First-principles data

hydrolytic cleavage of the silicon–oxygen bond of the SiO$_2$ model compound Si(OSiH$_3$)(OH)$_2$-OSiH$_3$ by H2O in an aqueous medium, 2 further explicit waters, in pure water, associative path by ωB97M-V/SMD//B3LYP-D4 (remark: this method missed its lab check) → electronic energy of the reactant complex relative to the separated reactants -42.1 kJ/mol, electronic energy of the first transition state relative to the separated reactants (Si-O forms) -9.1 kJ/mol, electronic energy of the first intermediate relative to the separated reactants (adduct) -11.5 kJ/mol, electronic energy of the second transition state relative to the separated reactants (H transfer) 22.9 kJ/mol, electronic energy of the second intermediate relative to the separated reactants (adduct) 17.8 kJ/mol, electronic energy of the third transition state relative to the separated reactants (Si-O breaks and 2 H transfers) 21.9 kJ/mol
gas-phase reaction Hf(N(CH3)2)3Cp + Si(NH2)4 → Hf(N(CH3)2)3(NH2) + Si(NH2)3(cyclo[CHCHCHCHCH]), second reactant: a molecular model of an amino group; surface modeled: silicon nitride by transition-state theory with Eckart tunneling on ωB97M-V//ωB97X-D3(BJ) (remark: not checked against measurements; another of the model's groups binds in the highest saddle, which may lie too low) → log10 of the reaction probability per collision (100 °C, high-pressure limit) -19.6, log10 of the reaction probability per collision (200 °C, high-pressure limit) -17.2, log10 of the reaction probability per collision (300 °C, high-pressure limit) -15.6, log10 of the reaction probability per collision (400 °C, high-pressure limit) -14.5
magnesium aluminium oxide (Fd$\bar{3}$m, no. 227), spinel structure, in shear on (111) along [-1-12], other stresses relaxed by r2SCAN → lowest phonon frequency (over a small supercell's wavevectors without the translations, negative if imaginary, at 17.5% shear strain) 3.81 THz, lowest phonon frequency (over a small supercell's wavevectors without the translations, negative if imaginary, at 21% shear strain) 2.94 THz
the reaction SiH2Cl2* → SiHCl2* + H* on Si-terminated Mo3Si(110) precovered with 3.0 CO per nm², 1.35 nm² cell by rev-vdW-DF2 (remark: not checked against measurements; an adsorbed state may be short-lived; it may split as it lands) → reaction energy (each species adsorbed separately) 0.13 eV
amorphous Al2O3 on amorphous In3GaZn2O8, O atom (bonded to 1 Zn at 1.95 Å and 3 In at 2.17 to 2.24 Å; 2.7 Å from the defect's centre; 5.6 Å into the amorphous In3GaZn2O8 from the interface) at an O vacancy with added N (charge -1; 6.8 Å into the amorphous In3GaZn2O8 from the interface) in a stack by HSE06 (remark: one small model of the interface; includes a wider rearrangement of the stack) → intrinsic-atomic-orbital (IAO) charge of O (ground state) -0.95 e
bare Pd(111), intact adsorbed acetylacetone (enol), coverage 0.95 per nm² by r2SCAN on r2SCAN+rVV10 geometries → work function with the adsorbate 4.49 eV
amorphous Y$_2$O$_3$ with one added Ga atom, charge 0, mean over cells' lowest sites by HSE06 on r2SCAN geometries (remark: not checked against measurements; a learned potential made the glass; the glass settled further in some cells) → solution energy (against a free Ga atom) -0.98 eV
perfect crystal of bcc Mo, pulled normal to (431) at 0 K with the lateral lattice held and no shear, in its smallest cell, which allows no slip, tension positive by RPBE → normal stress (at 0% strain) -0.2 GPa, normal stress (at 3% strain) 10.5 GPa, normal stress (at 6% strain) 18.8 GPa, normal stress (at 9% strain) 25.4 GPa, normal stress (at 12% strain) 30.4 GPa, normal stress (at 15% strain) 33.9 GPa
beta-gallium sesquioxide (C2/m, no. 12), Fe–S complex (Fe$_{Ga}$–S$_{O}$), charge +2, spin 5/2, on the O site with 3 Ga at a mean 1.91 Å and the Ga site with 6 O at a mean 2.00 Å, about C1 symmetry, nucleus: O with 3 Ga at 1.89 to 2.07 Å and 1 Fe at 2.10 Å, 2.1 Å from the atom with the most spin by HSE06 → isotropic ¹⁷O hyperfine coupling a -9.15 MHz, axial ¹⁷O hyperfine coupling b (A∥ = a + 2b) -2.29 MHz, quadrupole coupling eQVzz/h of ¹⁷O -2.24 MHz, field-gradient asymmetry η 0.53, net spin on the atom (in its Voronoi cell) 0.074 electrons, net s spin on the atom (in its PAW sphere) 0.005 electrons
amorphous Ga-Zn oxide (Ga:Zn = 1:2), 9 non-hydroxyl O atoms (those within 4 Å of the defect) at interstitial H (charge +1; as a hydroxyl; nearest metals Ga at 2.3 Å, Zn at 2.4 Å, Ga at 2.4 Å, Ga at 2.6 Å and Zn at 2.7 Å) by r2SCAN (remark: not checked against measurements; a learned potential made the glass; without the cell's charged background, about 0.2 eV higher per unit of positive charge) → mean initial-state O 1s binding-energy shift (relative to the same atoms without the defect) 0.14 eV
hexacoordinate site on the (100) face of ScF$_3$, ligand transfer F* + TiCl4 → Cl* + TiFCl3, which hands Cl to a top Sc atom (originally bonded to 6 F), 1.62 nm² cell by ωB97M-V//r2SCAN+rVV10 (remark: r2SCAN+rVV10 missed its lab check on barriers; a higher saddle may lie on the way; a lower path may exist; a more strongly bound state lies off this path) → overall barrier (largest rise from any state to a later one, desorption included) 1.53 eV
cobalt monosilicide (P2$_1$3, no. 198), B20 structure, in tension along [100], other stresses relaxed by RPBE → true tensile stress (at 30% tensile strain) 20.6 GPa
the reaction Ru(tmm)(CO)3* → Ru(tmm)(CO)2* + CO* on Al-terminated RuAl(100) precovered with 16.1 H per nm², 1.61 nm² cell, tmm: trimethylenemethane by harmonic transition-state theory on RPBE//rev-vdW-DF2 (remark: may be too fast, as any rise to the separated fragments isn't counted) → log10 of the forward rate constant in s⁻¹ (200 °C) 7.8, log10 of the forward rate constant in s⁻¹ (300 °C) 8.5, log10 of the forward rate constant in s⁻¹ (400 °C) 9.1, log10 of the reaction probability per collision from the gas (300 °C, if the layer doesn't block it) -8.1
bare β-Mo2N(001), ordered monolayer of the thiol C12H26S (R-SH → RS* + ½ H2, R = dodecyl), 3.69 molecules per nm², 2 per cell by rev-vdW-DF2 (remark: this kind of calculation missed its lab check; r2SCAN+rVV10's magnetism here may be an artefact; such changes were mostly too negative) → change in work function on coating -0.89 eV
ordered Ga$_{0.25}$Al$_{0.75}$P (P$\bar{4}$3m, no. 215), substitutional Cu impurity at the Ga site, an ordered alloy by HSE06 (remark: this method missed its lab check on levels) → zero phonon line (hole capture at charge -2) 1.21 eV, relaxation energy (hole capture at charge -2) 0.19 eV, mean phonon energy (hole capture at charge -2) 37 meV, lower bound on the Huang Rhys factor (hole capture at charge -2) 5.1, classical barrier to nonradiative capture (hole capture at charge -2) 1.38 eV, emission peak if radiative (hole capture at charge -2) 1.02 eV
the reaction NH3* + F* → NH2* + HF* on Ni/Si-terminated NiSi(010) (axes b < a < c) by rev-vdW-DF2 (remark: not checked against measurements) → reaction energy (each species adsorbed separately) 1.51 eV
the aqueous cleavage of the Sn-O bond of Sn(OH)F2-OSn(OH)3 (a cluster model of SnO2) by H2O2 (keeping its O-O bond), 3 further explicit waters, etchant at 1 mol/L, a path on which the metal first binds the new group by ωB97M-V/SMD//B3LYP-D4 (remark: this method missed its lab check; the change with temperature is unreliable; rough, as its top isn't a saddle; the metal has fewer neighbors than in many solids, so may react far more easily than its film; the metal may hold too few waters; ωB97M-V's barriers on metals are below measured ones; forms with a further bridge, which can be much lower, were left out) → Gibbs energy barrier at 80 °C (largest rise from the reactants or any minimum reached first, even off the path) 59.1 kJ/mol, log10 of the Eyring rate per bond in s⁻¹ (80 °C, 1 mol/L of etchant) 4.1
a single Co adatom at a B step (with a triangular microfacet) of Ir(111) by transition-state theory on RPBE with r2SCAN+rVV10's prefactor (remark: the same calculation in r2SCAN+rVV10 missed its lab check on barriers) → rate per path of hopping along the step's foot (25 °C) 140000 s⁻¹, rate per path of hopping along the step's foot (100 °C) 4e+06 s⁻¹, rate per path of hopping along the step's foot (250 °C) 1.8e+08 s⁻¹, rate per path of hopping along the step's foot (400 °C) 1.5e+09 s⁻¹
Ga-Zn-O in the amorphous phase (Ga:Zn at. ratio 5:1), H atom (neighbours Ga at 1.55 Å (which has 3 O), Zn at 2.23 Å (4 O); nearest O at 2.51 and 2.66 Å) at interstitial H (charge -1; as H on metal; nearest metals Ga at 1.6 Å, Zn at 2.2 Å, Zn at 2.8 Å, Ga at 2.9 Å and Ga at 3.0 Å) by r2SCAN (remark: such values missed their lab check, which had only other elements; a learned potential made the glass; usually not the lowest form at this charge) → quadrupole coupling C_Q of ²H 0.082 MHz, field-gradient asymmetry η 0.03
wolfram (Im$\bar{3}$m, no. 229), ordered substitutional alloy with V occupying 1/16 of the W sites, neutral W15V cell of symmetry Pm-3m, in tension along [100], other stresses relaxed by RPBE (remark: not checked against measurements; earlier instabilities weren't tested) → ideal tensile strength (first peak of the true stress) 28.0 GPa, engineering tensile strain at the peak stress 15 %, change in the ideal tensile strength from the pure host's 2.1 %
α-cristobalite SiO$_2$(101) surface with 4.9 single silanol groups per nm², band of the Al-O stretch of OH bonded to Al and Hf (mixed with the Hf-O stretch of OH bonded to Al and Hf; Hf-O stretch of OH bonded to Hf and Si; one mode per cell) at the reacting site after the step Hf-O-H* + AlMe3 → Hf-O-AlMe2* + CH4 (earlier: HfCl4 binds at O-H and loses Cl as HCl, then H2O replaces the grafted group's Cl with OH, releasing HCl (three times)), 1.6 nm² cell by r2SCAN+rVV10 (remark: such values missed their lab check in r2SCAN+rVV10; the product may have lower forms; less sure, as it couples to atoms that were held) → harmonic wavenumber 441 cm-1, harmonic wavenumber with D in place of H 412 cm-1
h-boron nitride, Mg–Mg complex (Mg$_{B}$–Mg$_{B}$), at the measured lattice, charge -1, spin 1/2, about C1 symmetry by PBEsol on HSE06 geometries (remark: this charge is never the stable one) → net spin on all the B atoms 0.03 electrons, net spin on all the Mg atoms 0.01 electrons, net spin on all the N atoms 0.96 electrons
magnesium monoxide, substitutional Ge impurity at the Mg site, charge +1, spin 1/2, about Oh symmetry, nucleus: Mg with 6 O at 2.07 to 2.13 Å, 3.01 Å from the atom with the most spin, mean of 12 alike by PBEsol on HSE06 geometries (remark: this charge is never the stable one) → quadrupole coupling eQVzz/h of ²⁵Mg -1.19 MHz, net spin on the atom (in its Voronoi cell) 0.000 electrons
monoclinic HfO2 (P21/c), In on Hf's site next to interstitial Li, charge -1, spin 1/2, about C1 symmetry, nucleus: Hf with 7 O at 2.08 to 2.24 Å, 3.23 Å from the atom with the most spin by HSE06 (remark: hardly checked against measurements for such a metal; this charge is never the stable one; the orbital term is left out, and may be large; the isotropic part lacks core polarization) → principal ¹⁷⁷Hf hyperfine value (smallest in size) -8.43 MHz, principal ¹⁷⁷Hf hyperfine value (middle in size) -22.9 MHz, principal ¹⁷⁷Hf hyperfine value (largest in size) -25.5 MHz